| crystal | space group | system | functional | remark | result |
|---|---|---|---|---|---|
| Ag₂₄TaSb₇S₃₂(1 0 0) | Cm, no. 8 | - | DFT (r2SCAN) | - | surface energy σ 0.18 J m-2 |
| Ir₄Al₁₃ | C2/m, no. 12 | - | DFT (r2SCAN) | - | net spin moment 0.00 μB/atom |
| BaLa₈CoSi₆O₂₆ | P3, no. 143 | point defect Cᵢ | r2SCAN+U | - | Eb of one added C atom -4.56 eV; lattice volume expansion due to a single carbon interstitial 20.4 Å^3; change in total magnetization of the cell upon insertion of one C atom 0.00 μB |
| CuNb₃O₈(0 1 0) | C2/m, no. 12 | - | HSE06, as a correction to r2SCAN+rVV10 | - | HSE06-calculated ionization energy (IE) 7.21 eV; EA (HSE06) 5.44 eV |
| RbCuMnTe₂ | I4̄m2, no. 119 | - | r2SCAN+rVV10 | - | net spin moment 0.00 μB/atom |
| Hf₃Zr₆O(0 6 1) | Cmc2₁, no. 36 | - | the study of adsorption in HSE06+D4 (starting from r2SCAN's structures) | on one of two sides that nearly tie | ΔE_H* (HSE06+D4) -1.45 eV |
| Dy₂CuGe₂O₈ | Cm, no. 8 | - | DFT (r2SCAN) | 4f moments left out | net spin moment 0.00 μB/atom |
| Ca₂La₃Ag₃MgF₁₈ | P1, no. 1 | treated as non-magnetic | PBE0 | - | computed bandgap 5.55 eV |
| Sc₁₆OsW₁₅N₄₈ | P1, no. 1 | - | DFT (r2SCAN) | - | incompressibility 192 GPa |
| DyBr2Cl | C2/m | (001) surface | r2SCAN+rVV10 | 4f levels left out | electron affinity (semilocal DFT) 3.48 eV; VBM depth below vacuum (semi-local functional) 7.70 eV |
| Nb3Cu2 | I4/mmm | - | DFT (r2SCAN) | - | mean atomic volume 15.7 Å^3/atom |
| Er₂AsBr₂ | P3̄m1, no. 164 | - | r2SCAN+D4 | - | E_f -1.95 eV atom⁻¹ |